Within PBEsol on r2SCAN geometries, Ge migration by the vacancy mechanism in NbN in P-6m2 (on Nb's site, paired with a vacancy of Nb) (remark: not checked against measurements) is found to have a solute-vacancy binding energy (positive if they attract) of 0.11 eV.
the aqueous cleavage of the Si-C bond of SiF3-CH=CH2 (a cluster model of a low-k film, as made or after a plasma) by F⁻ (extra explicit waters: 3, etchant: 1 M, mechanism: associative) was studied in PBE0-D3(BJ)/SMD//B3LYP-D4 (remark: this method missed its lab check), where its Gibbs energy of the reactant complex relative to the separated reactants (25 °C) equals 33.3 kJ/mol, its Gibbs energy of the first intermediate relative to the separated reactants (adduct, 25 °C) equals -7.2 kJ/mol, its Gibbs energy of the second transition state relative to the separated reactants (Si-O forms, 25 °C) equals 18.4 kJ/mol, its Gibbs energy of the second intermediate relative to the separated reactants (adduct, 25 °C) equals 15.4 kJ/mol, its Gibbs energy of the third transition state relative to the separated reactants (Si-C breaks and H transfer, 25 °C) equals 98.9 kJ/mol and its Gibbs energy of the product complex relative to the separated reactants (25 °C) equals -100.0 kJ/mol.
the gas-phase dissociative ionization e⁻ + Co(EtCp)(OH) → Co(EtCp)⁺ + OH + 2 e⁻ was studied in B2GP-PLYP-D3(BJ)//ωB97X-D3(BJ) (remark: not checked against measurements), where its thermochemical threshold energy at 0 K equals 10.79 eV.
Within DFT-HSE06, oxygen vacancy near the GeO2/Ge(111) interface (2.3 Å deep in the a-GeO2 layer measured from interface 1, bonded to 2 Ge) (remark: one site in one model; one charge is only metastable; this method missed its lab check; includes rebonding) is found to have a vertical level above valence band of Ge (charge +1 to 0) of 0.21 eV, a relaxation energy after the vertical transition (charge +1 to 0) of 1.12 eV and a mass-weighted displacement ΔQ between the charge states (+1/0) of 15.2 amu^½ Å.
An In atom (bonded to 5 O; 2.95 Å from the defect) at an O vacancy holding one H (charge +1; as H on metal; the missing O was bonded to 4 In; nearest metals In at 2.0 Å, In at 2.1 Å, In at 2.2 Å, In at 2.9 Å and In at 3.5 Å) in amorphous In2O3 was studied in DFT-r2SCAN (remark: not checked against measurements; a learned potential made the glass; without the cell's charged background, about 0.2 eV higher per unit of positive charge; with the core hole its sign may differ), where its initial-state In 1s binding-energy shift (relative to its element's mean in the defect-free film) equals 0.40 eV and its initial-state In 1s binding-energy shift (relative to the same atom without the defect) equals 0.09 eV.
interstitial H near the interface of nitrided SiO2 on Si0.75Ge0.25(110) strained to Si (0.5 Å from interface 1 in a-SiO2, bonded to 1 N for q = +1 and to 1 Si for q = -1) was studied in DFT-HSE06 (remark: one site in one model; shallow levels aren't counted), where its stable charge across the gap of Si0.75Ge0.25 equals 1 e.
Within optB86b-vdW, a bilayer of MoSiGeN4 (N-Ge-N-Mo-N-Si-N from the bottom) on WSi2N4 in AbBcBbA BcCaCcB stacking (atomic planes listed from the bottom, A/B/C for anions, layers strained to share one in-plane unit cell) (remark: not checked against measurements) is found to have a valence band maximum relative to the vacuum above of -4.543 eV and a conduction band minimum relative to the vacuum above of -3.910 eV.
An N atom (in C6H18HfN3; bonded to 2 C and Hf; one of 3 alike) of the adsorbed product of the step N-H* + Hf(NMe2)4 → N-Hf(NMe2)3* + HNMe2 on (10-10)-oriented GaN whose outermost Ga atoms each carry one NH2 and whose outermost N atoms each carry one H (adsorbate coverage of 1.01 per nm²) was studied in HSE06 ΔSCF on r2SCAN+rVV10 geometries (remark: not checked against measurements; the product may have lower forms), where its core-level N 1s binding-energy shift (relative to N bonded to 2 C and Hf in gaseous Hf(NMe2)4) equals -1.51 eV.
Within r2SCAN+rVV10, a surface O atom (bonded to H and 2 Al, and to Si of the adsorbate; level with the adsorbate-free surface's top heavy atom) beside the adsorbed product of the step O-H* + O-SiCl3* → (O)2SiCl2* + HCl (earlier: SiCl4 binds at O-H and loses Cl as HCl) on hydroxylated α-Al2O3(0001) (15.3 bridging OH/nm²) (adsorbate coverage of 0.73 per nm²) (remark: the product may have lower forms) is found to have a bond length O-H of 0.97 Å, a shortest bond length O-Al of 1.91 Å, a longest bond length O-Al of 2.05 Å and a bond length O-Si (to the adsorbate) of 2.02 Å.
Within r2SCAN+rVV10, the etch step (*Si)2(*SiH)Si(NH2) + HF(g) + HF(g) → (*Si)(*SiH)SiF(NH2) + *SiH + HF(g) (HF breaking the Si-Si back bond, with a second HF as the proton's relay) on Si(100)-2×1 with each dimer capped by one NH2 and one H and all NH2 aligned along one side of the row (computational cell spanning 1.18 nm² in the surface plane) is found to have a zero-point correction to the co-adsorption energy of both molecules before reaction of 0.16 eV and a zero-point correction to the reaction energy (from the separated reactants to the separated products) of 0.03 eV.
Within LDA on r2SCAN+rVV10 geometries, a free-standing α-PbO2-type (Pbcn) GeO2(100) slab with 2 cation layers (bare slab, Miller indices for a 4.3 × 5.3 × 4.8 Å cell) (remark: not checked against measurements; the film left that phase as it relaxed, and what it became depends on the search) is found to have an excess energy per surface area (mean of both faces, relative to the crystal) of 1.706 J/m², an energy relative to the bulk rutile (P42/mnm) phase of 1444.4 meV per cation and a magnitude of the difference between its faces' vacuum levels of 0.00 eV.
the reaction Al(CH3CH(CH2)CH3)3Br* + ZrBr3* → Al(CH3CH(CH2)CH3)2Br* + Zr(CH3CH(CH2)CH3)Br3* on Al-terminated D023-ZrAl3(110) was studied in r2SCAN+rVV10//rev-vdW-DF2 (remark: the same calculation in rev-vdW-DF2 missed its lab check), where its activation barrier from the separately adsorbed reactants equals 0.68 eV.
the (0001) face of hexagonal La2O3, initially bare, after each of 5.8 O per nm² is replaced by 2 F (simulation cell with a 1.20 nm² cross-section parallel to the surface) was studied in r2SCAN+rVV10 (remark: a rebuilt layer, which a real surface needn't reach; the slab may be too thin), where its number of broken back bonds in the cell equals 25.
Within PBEsol on HSE06 geometries, the complex formed by B at the Si position and S at the C position in 4H-SiC (4H polytype, charge 0, spin 1/2, on the hexagonal site of C and the hexagonal site of Si, about Cs symmetry, nucleus: Si with 3 C at 1.83 to 1.84 Å and 1 S at 2.23 Å, with the most spin) (remark: the cell is far too small for this state; sensitive to the k-mesh; the isotropic part lacks core polarization) is found to have an isotropic ²⁹Si hyperfine coupling a of -21.0 MHz and an axial ²⁹Si hyperfine coupling b (A∥ = a + 2b) of -11.9 MHz.
an O vacancy plus Cl close to the interface between Al2O3 and the cation-terminated (001) face of In0.5Ga0.5As (0.1 Å from interface 1 into the In0.5Ga0.5As, whose upper (001) face is cation-terminated and abuts Al2O3) was studied in HISS (remark: one site in one model; includes a wider rearrangement of the stack; its depth differs with its charge; not checked against measurements), where its binding energy (positive if bound) relative to a free Cl atom (charge 0 before and after) equals 1.58 eV and its binding energy (positive if bound) relative to a free Cl atom (charge -1 before and after) equals 4.58 eV.
Within DFT-HSE06, Cu on Y's site in cubic Y2O3 in Ia-3 (charge +1, spin 1/2, on the Y site with 6 O at a mean 2.28 Å, about C1 symmetry, nucleus: O with 3 Y at 2.27 to 2.37 Å, with the most spin) is found to have an isotropic ¹⁷O hyperfine coupling a of -43.8 MHz, an axial ¹⁷O hyperfine coupling b (A∥ = a + 2b) of -124 MHz, a quadrupole coupling eQVzz/h of ¹⁷O of -14.8 MHz, a field-gradient asymmetry η of 0.04, a net spin on the atom (in its Voronoi cell) of 0.845 electrons and a net s spin on the atom (in its PAW sphere) of 0.012 electrons.
Within DLPNO-CCSD(T)/CBS//B3LYP-D4 plus ωB97M-V/SMD solvation, the Al–O cleavage reaction Al(OH)2(H2O)–OSi(OH)3 + H2O2 in water (aluminum silicate cluster model, O–O bond unbroken) (1 M etchant, 3 more waters treated explicitly, bond from the metal to the incoming group forms first) (remark: this method missed its lab check; the change with temperature is unreliable; the metal has fewer neighbors than in many solids, so may react far more easily than its film; the metal may hold too few waters; ωB97M-V's barriers on metals are below measured ones; forms with a further bridge, which can be much lower, were left out) is found to have a log10 of the Eyring rate per bond in s⁻¹ (80 °C, 1 mol/L of etchant) of 3.8.
Within r2SCAN ΔSCF on r2SCAN+rVV10 geometries, an N atom (in C2H6N; bonded to 2 C, and to Ti of the surface) of the adsorbed product of the step ZrCp(NMe2)3 → Zr(C5H5)(NMe2)2* + NMe2* on pristine TiN(100) (adsorbate coverage of 0.86 per nm²) (remark: its lab check passed, but had no case like this; the program warned about the relaxation's electronic state; the product may have lower forms) is found to have an initial-state part of the N 1s shift (relative to the substrate's own line) of -0.31 eV.
Within harmonic transition-state theory on r2SCAN+rVV10//rev-vdW-DF2, the elementary step CH3CCH* → CH3CC* + H* at the Co/Si-terminated (110) surface of CoSi2 (remark: the same calculation in rev-vdW-DF2 missed its lab check on barriers) is found to have a log10 of the forward rate constant in s⁻¹ (200 °C) of -4.1, a log10 of the forward rate constant in s⁻¹ (300 °C) of -1.0, a log10 of the forward rate constant in s⁻¹ (400 °C) of 1.2, a log10 of the backward rate constant in s⁻¹ (300 °C, per site at unit coverages) of 5.2 and a log10 of the reaction probability per collision from the gas (300 °C) of 0.0.
gaseous Zr(OMe)4(PH3) (name: tetramethoxo(phosphine)zirconium) was studied in binary-encounter-Bethe (BEB) theory on Hartree-Fock orbitals with an ωB97M-V threshold (remark: not checked against measurements), where its peak total electron-impact ionization cross section equals 25.6 Å² and its electron energy at the peak of the ionization cross section equals 82 eV.
Ir(CH2CHCH2)(CO)3* dissociation into Ir(CO)3* and CH2CHCH2* on H-precovered Ir(211) (5.5 H/nm²) (1.82 nm² of surface per periodic cell) was studied in RPBE//rev-vdW-DF2 (remark: the barrier may be far too high, as the path may not begin at the reactant's lowest pose), where its energy of the transition state relative to the gas-phase reactant equals -0.25 eV and its energy of the transition state less that on the clean surface, both relative to the gas equals 1.20 eV.
Ru diffusion via vacancies in RhSi in Pnma (Rh sublattice, paired with V_Rh, lattice parameters b < a < c) was studied in RPBE on r2SCAN geometries (remark: the same calculation in r2SCAN missed its lab check), where its activation energy of diffusion at a fixed vacancy concentration equals 2.54 eV.
A Ti atom (in Cl3Ti; bonded to 3 Cl, and to 3 Au of the surface) of the adsorbed product of the step TiCl4 → TiCl3* + Cl* on Au(111) (clean surface) (adsorbate coverage of 0.86 per nm²) was studied in r2SCAN ΔSCF on r2SCAN+rVV10 geometries (remark: not checked against measurements; the real surface's full reconstruction is left out; the product may have lower forms; less sure for a transition metal in a compound), where its core-level Ti 2p3/2 binding-energy shift (relative to Ti bonded to 4 Cl in gaseous TiCl4, after adding the adsorbate-free surface's work function) equals -4.13 eV, its initial-state part of the Ti 2p3/2 shift (relative to Ti bonded to 4 Cl in gaseous TiCl4, after adding the adsorbate-free surface's work function) equals -0.44 eV and its final-state (screening) part of the Ti 2p3/2 shift (relative to Ti bonded to 4 Cl in gaseous TiCl4, after adding the adsorbate-free surface's work function) equals -3.69 eV.
Interstitial Ar in monoclinic As2Se3 in P21/c was studied in r2SCAN+rVV10 (remark: the guest may have taken a host atom's site), where its Bader charge of the Ar atom (defect charge +2) equals -0.04 e.